DFT results

reaction Ir(hfac)(CO)2* → Ir(hfac)(CO)* + CO* on Ir(111), hfac: hexafluoroacetylacetonate
functional: optB88-vdW//rev-vdW-DF2
remark: the same calculation in rev-vdW-DF2 missed its lab check
forward activation barrier from the adsorbed reactant: 0.30 eV
apparent activation energy relative to the gas-phase reactant: -2.54 eV

detachment of the CCHCHCHCHCH ring from Mo(cyclo[CCHCHCHCHCH])(C6H6)* on Mo(321), with the ring and Mo(C6H6) both remaining adsorbed
functional: rev-vdW-DF2
remark: this method missed its lab check; the barrier may be too low, as DFT didn't follow the whole path; the barrier may be far too high, as the path may not begin at the reactant's lowest pose
forward activation barrier from the adsorbed reactant: 0.65 eV

CH3C(CH)C(CH3)CHO(a) → CH3C(C)C(CH3)CHO(a) + H(a) on the Ru(10-15) facet
functional: RPBE//rev-vdW-DF2
forward activation barrier from the adsorbed reactant: 0.06 eV

reaction Cu(dmap)2* → Cu(dmap)* + dmap* on Al-terminated θ-CuAl2(001) precovered with 5.5 CH3 per nm², 1.83 nm² cell, dmap: 1-dimethylamino-2-propoxide
functional: r2SCAN+rVV10//rev-vdW-DF2
remark: the same calculation in rev-vdW-DF2 missed its lab check on clean surfaces' barriers; the surface itself rearranges; the layer rearranges into a higher form than its reference, and a lower one may exist
forward activation barrier from the adsorbed reactant: 0.24 eV
apparent activation energy relative to the gas-phase reactant: -3.56 eV

surface reaction MoO2(NH)(ads) → MoO(OH)N(ads) on Mo/N-terminated β-Mo2N(001)
functional: rev-vdW-DF2
remark: this method missed its lab check
forward activation barrier from the adsorbed reactant: 1.75 eV

H elimination from adsorbed cyclo[CH(CH2CH3)CH2CH2CH2CH2] to adsorbed cyclo[C(CH2CH3)CH2CH2CH2CH2] plus adsorbed H on the Si-terminated CoSi2(111) surface
functional: RPBE//rev-vdW-DF2
remark: the reactant is unbound in this method, so this means little
forward activation barrier from the adsorbed reactant: 1.55 eV

the reaction SiCl2CH2CHCH2* → SiClCH2CHCH2* + Cl* on Ni-terminated δ-Ni2Si(100) (axes b < a < c)
functional: rev-vdW-DF2
remark: this method missed its lab check
forward activation barrier from the adsorbed reactant: 0.29 eV

dissociation of adsorbed C2H2 into adsorbed CHC and H on the N/Ti-terminated TiN(100) surface
functional: optB88-vdW//rev-vdW-DF2
remark: the same calculation in rev-vdW-DF2 missed its lab check
forward activation barrier from the adsorbed reactant: 1.04 eV
apparent activation energy relative to the gas-phase reactant: 0.37 eV

the reaction BH3* → BH2* + H* on Rh(111)
functional: r2SCAN+rVV10//rev-vdW-DF2
remark: the same calculation in rev-vdW-DF2 missed its lab check; the slab's lower magnetic state isn't used
forward activation barrier from the adsorbed reactant: 0.12 eV
apparent activation energy relative to the gas-phase reactant: -2.93 eV

SiFI3* -> SiI3* + F* on IrSi(011) with Si termination, in the b < a < c setting
functional: r2SCAN+rVV10//rev-vdW-DF2
remark: the same calculation in rev-vdW-DF2 missed its lab check; the path may rise further; only an estimate, as no saddle converged
forward activation barrier from the adsorbed reactant: 0.32 eV
apparent activation energy relative to the gas-phase reactant: -0.58 eV

dissociation of adsorbed HfNCl2 into adsorbed HfNCl and Cl on the Hf/N-terminated HfN(100) surface
functional: RPBE//rev-vdW-DF2
remark: the program warned about an electronic state
forward activation barrier from the adsorbed reactant: 1.00 eV

reaction CH2NH* → CHNH* + H* on Si-terminated ZrSi2(021) (axes c < a < b)
functional: optB88-vdW//rev-vdW-DF2
remark: the same calculation in rev-vdW-DF2 missed its lab check
forward activation barrier from the adsorbed reactant: 0.98 eV
apparent activation energy relative to the gas-phase reactant: -0.93 eV